Calculated properties

Calculations on brittle cleavage along a (111) sheet of Se solutes occupying Ir lattice sites in Ir (Fm-3m) (3.91 Se atoms/nm² (1 per 4 primitive surface cells), charge-neutral supercell, cleaved between atomic layers 2.22 Å apart) with PBEsol on rescaled r²SCAN geometries (remark: not checked against measurements) yield a W_sep(with Se) − W_sep(pure) per Se atom for rigid cleavage of -1.67 eV, a σ_max of the rigid traction–separation curve (estimated at the r²SCAN peak position) of 34.8 GPa and a relative change in cohesive strength vs. the pure crystal (estimated at the r2SCAN peak-stress separation) of -22.1 %.